First-principles data

Formula	Space group	Theory	Remark	Result
MnPb2O2Cl2	I4/mmm, tetragonal	rVV10	-	single-crystal elastic constant C13 32.11 GPa; single-crystal elastic constant C33 72.59 GPa; single-crystal elastic constant C44 16.22 GPa; max. atomic spin moment ms 3.989 μB; Poisson's ratio from the Hill-averaged bulk and shear moduli 0.320
HgCa2NSb	P4/mmm, tetragonal	DFT-HSE06	-	theoretical E_gap 0.00 eV
Zr4TiNb3Ge4	I-42m	DFT-HSE06	-	minimum optical phonon frequency ω_min at the Γ point (imaginary modes negative) 99.90 1/cm
ordered Mg0.5Hg0.5S	R-3m, rhombohedral	DFT-PBEsol	doubtful	me* 0.27 m_e